Crystal & Case & Theory & Remark & Reaction energy per molecule (from the uncoated surface and the gas, negative if favourable) [eV] & Reaction energy per area (from the uncoated surface and the gas, negative if favourable) [eV/nm²] \\
\hline
OH-saturated 4H-SiC(0001), each outermost Si carrying one OH & ordered monolayer of the silanetriol C6H3F5O3Si (O-H* + R-Si(OH)3 → O-Si(OH)2R* + H2O, R = pentafluorophenyl), 4.07 molecules per nm², 2 per cell & rev-vdW-DF2 & not checked against measurements; on the hexagonally stacked one of this polytype's two terraces; the silanes aren't cross-linked & 0.07 & 0.3 \\